Simulation summary

According to r²SCAN0, lithium substituting for zinc (LiZn) (site 1 of 3) in MgZnSSe (No. 8) (1 in 9) has a theoretical widest gap in the density of states around EF of 3.191 eV and a largest atomic spin magnetic moment of 0.124 μB.
According to r²SCAN+SOC, a film with its surfaces parallel to the (11-20) planes of diyttrium carbide (Y2C) (about 7 Å thick, with Sc for the outermost Y) has a workfunction of 2.85 eV.
According to hybrid DFT (HSE06), the (100) face of Na2InGaSe4 (No. 82) (6.7 Å film) has a theoretical direct band gap of 2.242 eV.
According to hybrid DFT (HSE06), the (11-20) face of TaAlN2 (No. 156) (6.2 Å film) (remark: doubtful: it includes the strain energy of another functional's geometry) has a specific surface energy of 1.14 J m⁻².
According to hybrid DFT (HSE06), a film with its surfaces parallel to the (0001) planes of Ga2PAs (about 13 Å thick, with Al for the outermost Ga) has a theoretical Eg of 0.00 eV.
At the hybrid DFT (HSE06) level, a film with its surfaces parallel to the (11-20) planes of CaZrP2 (about 9 Å thick (on the ordered crystal's own axes), with Mg for the outermost Ca) shows a theoretical Eg of 0.22 eV.
According to r²SCAN+SOC, the (110) face of Ta2MoPd (No. 123) (4.6 Å film) has a density of states N(E) averaged over approximately EF ± 0.2 eV of 0.921 states/eV per atom.
According to PET-OMAD-S (machine-learned potential), a neutral Ti vacancy in Ti2Al5 (I4/mmm) (35-atom cell, Ti-rich) has an energy of formation of 2.05 eV.
According to DFT (LDA), Ta substituting for W (site 1 of 2) in SnW2MoS8 (Pmm2) (1 in 4) has a density of states N(E) averaged over approximately EF ± 0.4 eV of 0.319 states/eV per atom.
According to hybrid DFT (HSE06), the (10-10) face of Mg3Y3Pt2Al (No. 189) (6.4 Å film) (remark: doubtful: it includes the strain energy of another functional's geometry) has a specific surface energy of 1.24 J m⁻².
At the r²SCAN+D3(BJ) level, a nanosheet of LaPtI shows an electron affinity of 3.94 eV.
According to PBE0, a neutral selenium self-interstitial (Se_i) in NaCuMnSe2 (No. 8) (30-atom cell) has a theoretical widest gap in the density of states around EF of 1.219 eV, a theoretical HOMO-LUMO gap of 1.219 eV, a M_tot per cell of 0.000 μB and a largest atomic spin magnetic moment of 4.306 μB.
According to r²SCAN+D3(BJ)-ATM, a neutral vanadium self-interstitial in Ta6NbVC4 (No. 156) (48-atom cell) has a theoretical HOMO-LUMO gap of 0.000 eV.
According to DFT-PBEsol, the (001) face of CoGa2 (No. 63) (12.1 Å film) has a specific surface energy of 1.61 J m⁻².
According to PET-MAD-S 1.6 (machine-learned potential), IrPtSn4 (P4/mmm) has a bulk modulus of 95 GPa.
At the PET-OMat-S (machine-learned potential) level, chlorine substituting for selenium (ClSe) in Sc4BiTe2Se (No. 10) (1 in 4) shows an energy of substitution of 0.94 eV.
At the BLYP level, a neutral vacancy on the fluorine sublattice (VF) (site 1 of 2) in CsAgF3 (No. 65) (30-atom cell, from the pure elements) shows an energy of formation of 1.90 eV.
At the DFT (r2SCAN) level, the (11-20) face of Ti3CrN4 (No. 166) (5.9 Å film) (remark: doubtful) shows a specific surface energy of 2.79 J m⁻².
According to hybrid DFT (HSE06), a film with its surfaces parallel to the (110) planes of barium vanadium sulfide (BaVS3) (about 11 Å thick, with O for the outermost S) has a magnetization M of 0.20 μ_B/atom.
According to DFT-PBEsol, the (10-10) surface of ScPtNiGa (P63mc) (10.8 Å film) has a workfunction of 3.90 eV.
According to hybrid DFT (HSE06), the (001) face of Nb8Pd (No. 69) (6.9 Å film) has a density of states N(E) averaged over approximately EF ± 0.2 eV of 1.014 states/eV per atom.
According to r²SCAN+SOC, the (100) face of BaAuSn (No. 44) (9.9 Å film) has a density of states N(E) averaged over approximately EF ± 0.2 eV of 0.310 states/eV per atom.
According to hybrid DFT (HSE06), neutral interstitial hydrogen (H_i) in Ti3Nb2 (No. 139) (25-atom cell) has a density of states N(E) averaged over approximately EF ± 0.4 eV of 1.052 states/eV per atom.
At the hybrid DFT (HSE06) level, silver substituting for ruthenium (AgRu) (next to 7 Al and 1 Mo) in MoRu6Al5 (No. 71) (1 in 12) shows a density of states N(E) averaged over approximately EF ± 0.4 eV of 0.216 states/eV per atom.